crystal	space group	theory	Fermi-level density of states [per eV per atom]
Ba12Sr3In	P4/mmm	r²SCAN	0.54
Y2Pd3Ga5	#36	r²SCAN	0.38
Mg3HfRh4	P4/mmm	r²SCAN	0.36
Co3CuGa4	P4/mmm	r²SCAN	0.30